| Compound | Space group | Case | Theory | Remark | Result |
|---|---|---|---|---|---|
| ordered GeS0.5Te0.5 | - | nanosheet | rMS-RPBEl | doubtful | E_vac − E_VBM 4.09 eV |
| TiRhPtAu | I-4m2, tetragonal | - | vdW-DF3-opt1 | - | computed band gap 0.00 eV |
| NiAs-type NiPo(10-10) slab | - | 7.2 Å thick layer | v2-sregTM | - | WF 4.25 eV |
| ordered W0.5Mo0.5AlN2(11-20) slab | P3m1, trigonal | 7.5 Å thick layer | PBEsol | - | surface energy σ 1.80 J/m^2 |
| ordered In2BiSe0.75S0.25 | C222, orthorhombic | - | HSE06 | doubtful: the cell and its end members may not have kept one structure | E_mix (ref. In2BiSe and In2BiS, both I41/amd) 1.487 meV/atom |
| ordered BeCd0.25Zn0.75Te2 | P3m1, trigonal | neutral Te vacancy defect (site 6 of 8), periodic cell with 48 atoms | HSE06 | - | computed maximum bandgap in the neighbourhood of the Fermi energy 1.971 eV; computed gap between the highest occupied and lowest unoccupied levels 1.971 eV |
| Fe2Co | I4/mmm | (110) surface, 7.9 Å film | HSE06 | doubtful: it includes the strain energy of another functional's geometry | surface energy σ 2.55 J/m^2 |
| TlMnCl3(010) slab | Pnma, orthorhombic | 3.8 Å thick layer | r2SCAN | - | maximum spin magnetic moment on a single atom 4.407 Bohr magnetons |